Computed values

Crystal & System & Method & Remark & Vacuum level at the polarization's positive face minus that at its negative face [eV] \\
\hline
a free-standing (011) film of 8 cation layers cut from polar orthorhombic (Pca21) Hf0.5Zr0.5O2 & polar axis c, Hf and Zr in alternate planes, with 1 × (OH⁻ added on the positive face and H⁺ added on the negative face) per 37 Å² cell & PBEsol on r2SCAN+rVV10 geometries & not checked against measurements; sensitive to the arrangement of H & 1.10 \\
free-standing (011) slab of polar orthorhombic (Pca21) ZrO$_2$ with 8 cation layers & c-axis polarization, per 38 Å² cell: 1 extra F⁻ on the positive side, 1 extra H⁺ on the negative side & HSE06 on r2SCAN+rVV10 geometries & not checked against measurements; sensitive to the arrangement of H & 2.57 \\
free-standing (101) slab of polar orthorhombic (Pca21) HfO$_2$ with 8 cation layers & spontaneous polarization along c, positive termination takes up 1 OH⁻ and negative termination 1 H⁺, both per 36 Å² & PBEsol on r2SCAN+rVV10 geometries & not checked against measurements; sensitive to the arrangement of H & 0.17 \\